DFT results

Task: estimate the r2SCAN+rVV10 result for a neutral missing phosphorus atom in boron phosphide (P63/mmc) (48-atom cell) (remark: doubtful: the moment doesn't fit the electron count, so bands are partly filled on this k-mesh).
Answer: net magnetic moment of the simulation cell (spin only) 0.852 μ_B and maximum local spin moment 0.065 μ_B

Task: estimate the DFT-PBEsol result for a substitutional chromium impurity at the manganese site in CsKMnH6 (F-43m) (1 in 4).
Answer: net magnetic moment of the simulation cell (spin only) 11 μ_B and maximum local spin moment 3.061 μ_B

Q: What does DFT-r2SCAN give for a substitutional aluminum impurity at the silicon site in disilicon dinitride oxide (Cmc21) (1 in 12)?
A: The net magnetic moment of the simulation cell (spin only) is 0.988 μ_B and the maximum local spin moment is 0.162 μ_B.

Task: estimate the DFT-PBE result for Sb substituting for Sn in a sheet of ZrSn2S6 (1 in 6) (remark: doubtful).
Answer: net magnetic moment of the simulation cell (spin only) 0.484 μ_B and maximum local spin moment 0.044 μ_B

Q: What does DFT-PBEsol give for neutral interstitial nitrogen in RbC2N3 (Pbcm) (24-atom cell)?
A: The net magnetic moment of the simulation cell (spin only) is 1 μ_B and the maximum local spin moment is 0.233 μ_B.

Q: What does DFT-PBE give for a substitutional aluminum impurity at the zinc site (next to 4 S) in Cd3Zn3S4Se2 (P3m1) (1 in 9) (remark: doubtful: the moment doesn't fit the electron count, so bands are partly filled on this k-mesh)?
A: The net magnetic moment of the simulation cell (spin only) is 0.523 μ_B and the maximum local spin moment is 0.029 μ_B.

Q: What does PBE+D2 give for a neutral Ca vacancy in CaF2 (Fm-3m) (24-atom cell)?
A: The net magnetic moment of the simulation cell (spin only) is 2 μ_B and the maximum local spin moment is 0.181 μ_B.

Task: estimate the DFT-PBEsol result for Ga substituting for Ge (site 1 of 2) in HfZrGe2O8 (I-4) (1 in 4).
Answer: net magnetic moment of the simulation cell (spin only) 0.999 μ_B and maximum local spin moment 0.070 μ_B